Simulation summary

At the DFT-HSE06 level, the (11-20) surface plane of In3AlN3P [P3m1, No. 156] (7.1 Å thick) (remark: doubtful: it includes the strain energy of another functional's geometry) shows a surface energy γ of 0.55 J/m2. At the DFT-HSE06 level, a Hg_Zn center (site 1 of 2) in InZnBr3 [P1, No. 1] (1 of 6 replaced) shows a calculated largest eigenvalue gap in the neighborhood of the Fermi level of 2.556 eV and a calculated energy separation between the highest filled and lowest empty states of 2.556 eV. At the r2SCAN+D3(BJ)-ATM level, the (11-20) surface plane of BaPdAgZn [R3m, No. 160] (6.7 Å thick) shows a calculated energy band gap of 0.00 eV. At the DFT-HSE06 level, the (100) surface plane of CaMnF6 [C2/m, No. 12] (3.9 Å thick) shows a VBM depth below vacuum of 9.91 eV. At the DFT-PBEsol level, a Ni_Mn center (3-fold site) in Mn6B2Si [Immm, No. 71] (1 of 24 replaced) (remark: doubtful) shows a ΔE_sub of 0.39 eV. According to r2SCAN+D3(BJ), the (010) surface plane of Cs2PdAuO4 [Amm2, No. 38] (10.4 Å thick) has a calculated energy band gap of 0.00 eV. According to DFT-r2SCAN, a Na_i^{×} center in NaSrCuF6 [P312, No. 149] (27-atom supercell, elemental reference states) (remark: doubtful) has a formation energy E_f of -3.46 eV. At the DFT-r2SCAN level, Ge substituting for In (site 3 of 4) in In4Al4P7As [Pm] (1 in 8) shows a ΔE_sub of 1.44 eV. At the r2SCAN+SOC level, a Lu_Ti center (15-fold site) in Ti5Ge3 [P63/mcm, No. 193] (1 of 20 replaced) shows a mean density of states in a window of roughly ±0.4 eV centred on EF of 0.662 states/eV per atom. According to HISS, a Sn_Rh center in VRh3 [Pm-3m, No. 221] (1 of 24 replaced) (remark: doubtful: the average over energy may be far from the value at the Fermi level itself, and can even change the other way) has a mean density of states in a window of roughly ±0.4 eV centred on EF of 0.388 states/eV per atom. At the optB88-vdW level, a V_Zr^{×} center (3-fold site) in Zr4GaN3 [P63/mmc, No. 194] (48-atom supercell, elemental reference states) (remark: doubtful: it includes the strain energy of another functional's geometry) shows a formation energy E_f of 3.51 eV. At the HSE06+D3 level, a sheet of GaTeSiAs [P3m1] (2 layers) (remark: doubtful) shows a calculated energy band gap of 1.50 eV. According to DFT-r2SCAN, Li4Ti4Pt4AlGa3 [I4mm, No. 107] has a calculated energy band gap of 0.00 eV. At the TASK level, Ba2CN2Br2 [C2/m, No. 12] shows an average electron effective mass of 1.59 m_e. At the DFT-PBEsol level, a Ti_Sc center in ScCu2InO4 [C2/m, No. 12] (1 of 4 replaced) shows a calculated largest eigenvalue gap in the neighborhood of the Fermi level of 0.944 eV and a calculated energy separation between the highest filled and lowest empty states of 0.000 eV. According to DFT-PBEsol, the (010) surface plane of CaNi2In2 [C2/m, No. 12] (7.9 Å thick) has a mean density of states in a window of roughly ±0.2 eV centred on EF of 0.692 states/eV per atom. According to DFT-HSE06, Sr4Ca2Pt3Li3 [P1, No. 1] has a mean density of states in a window of roughly ±0.4 eV centred on EF of 0.483 states/eV per atom and a mixing energy relative to Sr2PtLi and Ca2PtLi in the R3m structure of 0.682 meV atom⁻¹. At the optB88-vdW level, a Cu_i^{×} center in BiIn2SbTe6 [Cm, No. 8] (30-atom supercell, elemental reference states) (remark: doubtful: it includes the strain energy of another functional's geometry) shows a formation energy E_f of 0.92 eV. At the LAK level, a Zn_Cd^{×} center in MgCdZn2O4 [I-42m, No. 121] (32-atom supercell, elemental reference states) (remark: doubtful: it includes the strain energy of another functional's geometry) shows a formation energy E_f of -1.00 eV. According to DFT-HSE06, TiRh2Sn [Immm, No. 71] has a mean density of states in a window of roughly ±0.4 eV centred on EF of 0.239 states/eV per atom. According to DFT-HSE06, Co substituting for Ir in Ti2IrAl3 [P63/mmc] (1 in 6) has a ΔE_sub of 1.72 eV. According to AM05, PtCu3Zn4 [Pmma, No. 51] has a mean density of states in a window of roughly ±0.4 eV centred on EF of 0.291 states/eV per atom. According to DFT-PBEsol, the (100) surface plane of Cs2ZnSnTe4 [I-42m, No. 121] (4.5 Å thick) has a CBM depth below vacuum of 3.65 eV. At the DFT-r2SCAN level, a Sn_Pb center in Ti6Pb2O [P-3m1, No. 164] (1 of 6 replaced) shows a ΔE_sub of -0.81 eV.